Simulation summary

formula & space group & case & method & remark & result \\
\hline
MoAlN$_{2}$ (molybdenum aluminum nitride) & #156 & carbon replacing nitrogen (C$_{\mathrm{N}}$) (next to 3 Al and 1 Mo), 12.5% C & HSE06 & - & density of states within about 0.4 eV of the Fermi energy 0.359 states/eV per atom \\
MgHg$_{2}$Se$_{3}$ (magnesium mercury selenide) & #44 & - & PBEsol & without LO-TO splitting & highest Γ-point phonon frequency 277 cm-1 \\